PdGe2 (space group Pnnm) | r2SCAN | near-Fermi-level density of states (DOS, window half-width ≈ 0.2 eV): 0.328 states/eV per atom | polarization-averaged intraband plasma energy: 5.191 eV | orientation-averaged ρλ product: 14.17 10⁻¹⁶ Ω m²
α-PbBiVO5 | r2SCAN (remark: without LO-TO splitting) | highest optical phonon frequency at Γ: 864 1/cm
BBr3 (space group P63/m) | vdW-DF-cx (remark: without LO-TO splitting) | highest optical phonon frequency at Γ: 789 1/cm
Ti2N (space group Pnnm), on the lattice of Zr2N | rev-vdW-DF2 | near-Fermi-level density of states (DOS, window half-width ≈ 0.2 eV): 0.668 states/eV per atom
Pt5Pd (space group Cmmm) | HSE06 (remark: without LO-TO splitting) | highest optical phonon frequency at Γ: 205 1/cm
GaAl4N2P3 (space group I-4m2), -0.8% biaxial strain in the (001) plane | PET-OMat-S (machine-learned potential) | min. optical phonon freq. at Γ (imag. as negative): 90.29 1/cm
Ba2Ag2Cd2S5 (space group C2/m) | PBEsol (remark: doubtful) | static εr: 15.8
LaRhSi (space group P4/nmm), on the lattice of CaRhSi | SevenNet-0 (machine-learned potential) | min. optical phonon freq. at Γ (imag. as negative): 48.20 1/cm
Ti3InAl2 (space group P4/mmm) | PBEsol | enthalpy of formation: -0.35 eV/atom
Mg4IrCu3 (space group P4/mmm) | PBEsol (remark: without LO-TO splitting) | highest optical phonon frequency at Γ: 318 1/cm
Sn2PbSi5 (space group P-42m), -2.25% uniaxial strain along [001] | r2SCAN+SOC | average volume per atom: 25.5 Å³ per atom
CdAs2 (space group I4122), +1.6% uniaxial strain along [001] | HSE06 (remark: without LO-TO splitting) | highest optical phonon frequency at Γ: 264 1/cm
CoSn2 (space group I4/mcm), -3% uniaxial strain along [110] | LDA | near-Fermi-level density of states (DOS, window half-width ≈ 0.2 eV): 0.522 states/eV per atom | energy difference ΔE with respect to the unstrained lattice: 9.996 meV/atom | σ_uniaxial (tensile > 0): -6.014 GPa
CsRbTeF6 (space group P3), -1% biaxial strain in the (0001) plane | HSE06 | computed band gap Eg: 6.16 eV
ZnCdSSe (space group Cm), at 1 GPa | Stillinger-Weber (force field) | average volume per atom: 23.4 Å³ per atom
K2NaSbO4 (space group I-4) | LDA (remark: doubtful: it relaxed to a cell whose proportions differ from the given one's by over 8%) | average volume per atom: 16.9 Å³ per atom